DFT results

Compound  Symmetry  Case  experiment  Functional  Remark  Result
Nb-Ru-Al compound NbRu₂Al  Fm-3m  Mn_Nb, 1-in-8 replacement  -  HSE06 hybrid DFT  doubtful: it includes the strain energy of another functional's geometry  substitution energy 1.79 eV
Pt-Ni-Cu compound PtNi₂Cu₃  P3m1  (11-20) slab, film 6.5 angstroms in thickness  -  DFT (PBEsol)  -  work function Φ 4.77 eV
Ga₆Y₆SeS₂  C2/m  -  -  PET-MAD-S 1.6 (machine-learned potential)  -  VRH shear modulus G 48.97 GPa; modulus of elasticity (Hill average) 120.8 GPa; highest Γ-point phonon frequency of the simulation cell 278.4 cm^-1; energy of mixing ΔE_mix (reference states: Y₂Ga₂Se and Y₂Ga₂S, both in space group R-3m) 3.106 meV per atom; ν_VRH 0.233; longitudinal sound speed in the polycrystalline material 5.004 km s⁻¹
Ca2Sn2SeS3  I4/mmm  -  -  MS2  doubtful: it includes the strain energy of another functional's geometry  energy of mixing ΔE_mix (reference states: CaSnS₂ and CaSnSe₂, both in space group P4/mmm) 0.902 meV per atom
Cd4HgZnS6  P3m1  neutral Cd vacancy (site 4 of 4), 36-atom cell  -  DD-r2SCANH  -  theoretical energy gap between occupied and unoccupied states 0.000 eV
cadmium diarsenide  I4₁22  Co_As, 1-in-16 replacement  undoped CdAs2 (tetragonal, I4122): band gap 1.0 eV  HSE06 hybrid DFT  -  theoretical largest gap near EF 0.866 eV; theoretical energy gap between occupied and unoccupied states 0.866 eV
In₂STe₂  Imm2  -  -  PET-OMAD-S (machine-learned potential)  -  mean atomic volume 31.7 A^3/atom
Zr2FeSi2  C2/m  (010) surface, 3.9 Å film  -  r2SCAN meta-GGA  -  mean distance to the closest neighbouring atom 2.403 Å; film thickness (nucleus to nucleus) 2.521 Å; minimum distance between any two atoms 2.269 Å
Mo₃TiSTe₇  Pm  -  -  r2SCAN meta-GGA  -  N(E) within ~0.4 eV of EF 0.449 states/eV per atom
Ba-Mg-Au compound BaMg₂Au₂  I4/mmm  Li_Au, 1-in-10 replacement  -  r2SCAN meta-GGA  -  cell parameter a 4.477 Å; c lattice constant 12.75 Å; mean distance between the dopant and its 5 nearest neighbours 2.985 Å; ΔV/V (per-atom volumes) 1.205 %
indium gallium aluminum nitride (InGa₂Al₅N₈)  C222  Hᵢ⁰, supercell size: 32 atoms  -  r2SCAN meta-GGA  -  largest displacement of a host atom 0.246 Å
Mg-Cd-Hf-Bi compound MgCdHf₂Bi₂  Cmcm  -  -  EV93  -  N(E) within ~0.4 eV of EF 0.476 states/eV per atom
BaSrPt2Ga2  P-3m1  -  -  SOGGA  -  N(E) within ~0.4 eV of EF 0.632 states/eV per atom
O1-NiO2  P-3m1  Hf substituting for Ni, 1 in 9  -  r2SCAN+D3(BJ)  doubtful  c lattice constant 4.507 Å
niobium subcarbide  -  (010)-oriented slab, thickness of about 8 Å, with substitution of the outermost Nb by V  -  r2SCAN meta-GGA  -  work function Φ 3.75 eV
Ca-Au-Al compound CaAuAl  P4/nmm  (100) slab, film 6.4 angstroms in thickness  -  r2SCAN+SOC  -  surface energy 1.05 J/m²